InAl5PAs5 in P3m1, neutral indium vacancy (V_{In}), 48-atom simulation cell | SCAN+rVV10 (remark: doubtful: the moment doesn't fit the electron count, so bands are partly filled on this k-mesh) | net spin magnetic moment per cell 1.172 Bohr magnetons | largest local magnetic moment (spin contribution) 0.320 Bohr magnetons
MgSiO3 perovskite, substitutional bromine on the oxygen site (Br_{O}) (4-fold site), 1-in-24 replacement | LDA | net spin magnetic moment per cell 0.924 Bohr magnetons | largest local magnetic moment (spin contribution) 0.142 Bohr magnetons
CrZnSF5 in P1, neutral interstitial oxygen (O_{i}), 32-atom simulation cell | LDA | net spin magnetic moment per cell 12 Bohr magnetons | largest local magnetic moment (spin contribution) 2.956 Bohr magnetons
K2H2FeOF5 in C2/c, substitutional cesium on the potassium site (Cs_{K}), 1-in-8 replacement | WC | net spin magnetic moment per cell 20 Bohr magnetons | largest local magnetic moment (spin contribution) 4.124 Bohr magnetons
GaAl2BP4 in P3m1, neutral antisite gallium on the phosphorus sublattice (Ga_{P}) (next to 1 B), 32-atom simulation cell | PBEsol (remark: doubtful) | net spin magnetic moment per cell 0.204 Bohr magnetons | largest local magnetic moment (spin contribution) 0.034 Bohr magnetons
MnHg7S8 in P-4m2, distant dopant pair | WC | net spin magnetic moment per cell 9.926 Bohr magnetons | largest local magnetic moment (spin contribution) 4.191 Bohr magnetons
Mg2BiAsO6 in Cmcm, substitutional phosphorus on the oxygen site (P_{O}) (3-fold site), 4.17% P doping | BEEF-vdW | net spin magnetic moment per cell 1 Bohr magnetons | largest local magnetic moment (spin contribution) 0.324 Bohr magnetons
TiGeN2O in Cc, substitutional gallium on the germanium site (Ga_{Ge}), 1-in-6 replacement | PBEsol (remark: doubtful: the moment doesn't fit the electron count, so bands are partly filled on this k-mesh) | net spin magnetic moment per cell 0.778 Bohr magnetons | largest local magnetic moment (spin contribution) 0.099 Bohr magnetons
LiCa2ReO6 in C2/m, neutral oxygen vacancy (V_{O}) (2-fold site), 40-atom simulation cell | optB86b-vdW (remark: doubtful: the moment doesn't fit the electron count, so bands are partly filled on this k-mesh) | net spin magnetic moment per cell 1.117 Bohr magnetons | largest local magnetic moment (spin contribution) 0.556 Bohr magnetons
Sr2CaI6, neutral iodine vacancy (V_{I}) (next to 3 Sr) in a sheet, 45-atom simulation cell | r2SCAN | net spin magnetic moment per cell 1 Bohr magnetons | largest local magnetic moment (spin contribution) 0.072 Bohr magnetons
tavorite-type LiPVO4F, substitutional molybdenum on the vanadium site (Mo_{V}) (site 1 of 2), 25% Mo doping | r2SCAN | net spin magnetic moment per cell 9 Bohr magnetons
Ga4SeS3 in P-6m2, substitutional germanium on the gallium site (Ge_{Ga}) (site 4 of 4), 1-in-24 replacement | r2SCAN+rVV10 (remark: doubtful) | net spin magnetic moment per cell 0.250 Bohr magnetons | largest local magnetic moment (spin contribution) 0.047 Bohr magnetons
Ba4Ta2O9 in P63/m, In substituting for Ta, 1 in 4 | r2SCAN+D3(BJ) | net spin magnetic moment per cell 2 Bohr magnetons | largest local magnetic moment (spin contribution) 0.565 Bohr magnetons
SrTiO3 in Imma, N substituting for O (5-fold site), 4.17% N | PBEsol | net spin magnetic moment per cell 1 Bohr magnetons | largest local magnetic moment (spin contribution) 0.499 Bohr magnetons
CdIn2GeN4 in I-42m, neutral germanium vacancy (V_{Ge}), 32-atom simulation cell | PBEsol | net spin magnetic moment per cell 3.926 Bohr magnetons | largest local magnetic moment (spin contribution) 0.546 Bohr magnetons
NaAlPb2O6 in R3, substitutional palladium on the sodium site (Pd_{Na}), 1-in-4 replacement | PBEsol (remark: doubtful: the moment doesn't fit the electron count, so bands are partly filled on this k-mesh) | net spin magnetic moment per cell 1.593 Bohr magnetons | largest local magnetic moment (spin contribution) 1.064 Bohr magnetons
Ni3V2O8 in Cmce, Ir substituting for V, 1 in 4 | TM | net spin magnetic moment per cell 12 Bohr magnetons | largest local magnetic moment (spin contribution) 1.591 Bohr magnetons
MgSc6SnN8 in P-42m, neutral nitrogen vacancy (V_{N}) (next to 1 Mg and 3 Sc), 32-atom simulation cell | PBEsol (remark: doubtful) | net spin magnetic moment per cell 0.052 Bohr magnetons | largest local magnetic moment (spin contribution) 0.003 Bohr magnetons
A-type Gd2O3, substitutional chlorine on the oxygen site (Cl_{O}) (4-fold site), 1-in-18 replacement | r2SCAN (remark: doubtful) | net spin magnetic moment per cell 83.8 Bohr magnetons | largest local magnetic moment (spin contribution) 6.911 Bohr magnetons
CsAlSe2 in Ama2, Si substituting for Al, 1 in 8 | r2SCAN | net spin magnetic moment per cell 1 Bohr magnetons | largest local magnetic moment (spin contribution) 0.242 Bohr magnetons
UAsSb in P4/nmm, neutral uranium vacancy (V_{U}), 24-atom simulation cell | LDA (remark: doubtful) | net spin magnetic moment per cell 3.037 Bohr magnetons
Ba3Cr2S6 in R-3c, Sb substituting for S, 1 in 24 | HLE16 (remark: not the ground state) | net spin magnetic moment per cell 25 Bohr magnetons | largest local magnetic moment (spin contribution) 3.813 Bohr magnetons
L12 Fe3Ge, substitutional molybdenum on the germanium site (Mo_{Ge}), 1-in-8 replacement | r2SCAN+rVV10 (remark: doubtful: the k-mesh, or the interpolation on it, may be too coarse) | net spin magnetic moment per cell 60 Bohr magnetons
scheelite ScVO4, substitutional cadmium on the vanadium site (Cd_{V}), 1-in-4 replacement | r2SCAN+rVV10 | net spin magnetic moment per cell 1 Bohr magnetons | largest local magnetic moment (spin contribution) 0.714 Bohr magnetons
NaBTiO4 in I-4, substitutional cadmium on the boron site (Cd_{B}), 1-in-5 replacement | r2SCAN+D3(BJ) | net spin magnetic moment per cell 1 Bohr magnetons | largest local magnetic moment (spin contribution) 0.056 Bohr magnetons
alpha-PbO2-type MgF2, substitutional silver on the magnesium site (Ag_{Mg}), 1-in-8 replacement | AM05 | net spin magnetic moment per cell 0.999 Bohr magnetons | largest local magnetic moment (spin contribution) 0.589 Bohr magnetons
Pb7S5SeTe in Imm2, neutral antisite tellurium on the lead sublattice (Te_{Pb}) (site 7 of 7), 28-atom simulation cell | PBEsol (remark: doubtful) | net spin magnetic moment per cell 0.137 Bohr magnetons | largest local magnetic moment (spin contribution) 0.037 Bohr magnetons
Ni2SiO4 in Fd-3m, substitutional selenium on the nickel site (Se_{Ni}), 1-in-8 replacement | PBEsol | net spin magnetic moment per cell 14 Bohr magnetons | largest local magnetic moment (spin contribution) 1.585 Bohr magnetons
1T-HfS2 in P-3m1, substitutional manganese on the hafnium site (Mn_{Hf}), 1-in-9 replacement | LMBJ | net spin magnetic moment per cell 3 Bohr magnetons | largest local magnetic moment (spin contribution) 2.853 Bohr magnetons
Mg2IrInO6 in R3, Ru substituting for Ir, 1 in 4 | r2SCAN (remark: not the ground state; doubtful) | net spin magnetic moment per cell 9 Bohr magnetons | largest local magnetic moment (spin contribution) 1.771 Bohr magnetons
ZrO2 in Pca21, Cd substituting for Zr, 25% Cd | r2SCAN+rVV10 | net spin magnetic moment per cell 2 Bohr magnetons | largest local magnetic moment (spin contribution) 0.499 Bohr magnetons
cubic CaSiO3 perovskite in Pm-3m, substitutional rhodium on the silicon site (Rh_{Si}), 1-in-8 replacement | vdW-DF2 | net spin magnetic moment per cell 0.999 Bohr magnetons | largest local magnetic moment (spin contribution) 0.443 Bohr magnetons